Q: What does r²SCAN give for YVO4 (I41/amd) (-2% biaxial strain in the (100) plane) (remark: doubtful: two programs disagree under PBEsol)?
A: The energy relative to the unstrained cell is 12.54 meV/atom.

Q: What does MEAM (force field) give for V4Pd (Fmmm, No. 69)?
A: The lowest optical phonon at the zone centre (negative if imaginary) is 79.14 cm⁻¹.

Q: What does GGA-PBEsol give for PbZn4Te5 (I4/mmm)?
A: The volume is 25.1 Å³/atom.

Q: What does PBEsol+DMFT give for Mn5FeAu2N2 (I4/mmm, No. 139)?
A: The largest lasting moment of a d shell in the paramagnet is 3.518 μB and the largest instantaneous moment of a d shell is 3.690 μB.

Task: estimate the EAM (force field) result for Ag4Co (Ibam, No. 72) (uniaxial strain ε = +0.75% along [100]).
Answer: energy relative to the unstrained cell 0.159 meV/atom and uniaxial stress, positive in tension 0.407 GPa

Task: estimate the PET-OMat-S (machine-learned potential) result for Rh5Cu2 (Immm, No. 71).
Answer: lowest optical phonon at the zone centre (negative if imaginary) 71.37 cm⁻¹

Q: What does HSE give for TiCr2AlC2 (P63/mmc, No. 194) (uniaxial strain ε = -1% along [0001])?
A: The theoretical band gap is 0.00 eV.

Task: estimate the MACE-MPA-0 (machine-learned potential) result for NaGaGeSe4 (I-4, No. 82).
Answer: bulk modulus 21 GPa

Q: What does AM05 give for Pt6GeSi2 (Fmmm, No. 69)?
A: The density of states within about 0.4 eV of the Fermi level is 0.283 states/eV per atom.

Task: estimate the GGA-PBEsol result for Ca2Cd3Cu2 (C2/m, No. 12) (+0.8% biaxial strain parallel to (001)).
Answer: density of states within about 0.2 eV of the Fermi level 0.465 states/eV per atom, energy relative to the unstrained cell 0.620 meV/atom and mean in-plane stress, positive in tension 0.573 GPa

Task: estimate the PET-MAD-S 1.6 (machine-learned potential) result for YPdCd (P-62m, No. 189) (remark: without LO-TO splitting).
Answer: top optical phonon 170 cm-1

Task: estimate the HSE result for Na3ClI2 (Imm2, No. 44) (remark: doubtful: it includes the strain energy of another functional's geometry).
Answer: energy of formation -1.55 eV/atom

Task: estimate the MS2 result for HfSiO4 (P-4m2, No. 115).
Answer: hole mass (harmonic mean over directions) 3.494 m_e

Q: What does GGA-PBEsol give for LiMgCu12Al2 (Imm2, No. 44) (+0.8% biaxial strain parallel to (010))?
A: The volume is 12.3 Å³/atom.

Task: estimate the HSE result for Zn4O3Se (I-42m) (on the lattice of Zn4O3S).
Answer: theoretical smallest direct gap 1.922 eV

Task: estimate the rSCAN result for PdSn (Pnma) (+1.5% uniaxial strain along [100]).
Answer: density of states within about 0.2 eV of the Fermi level 0.232 states/eV per atom